Calculated properties

| formula | space group | system | functional | remark | result |
|---|---|---|---|---|---|
| (110)-oriented Cs₂KIrF₆ surface | Fm-3m | 6.4 Å film | DFT (PBEsol) | - | surface formation energy 0.32 J/m² |
| Bi₃Sb₂Se | C2/m | - | PET-OMat-S (machine-learned potential) | - | atomic volume 31.5 Å^3/atom |
| (010)-oriented ordered In₀.₅Ga₀.₅P surface | Cm | 10.0 Å film | DFT-LDA | doubtful: it includes the strain energy of another functional's geometry | surface formation energy 0.85 J/m² |
| Ni₃Sn₂Sb₂ | P1 | neutral Sb on the Sn site (6-fold site), 35-atom cell | r²SCAN+rVV10 | - | density of states within about 0.4 eV of the Fermi energy 0.414 states/eV per atom |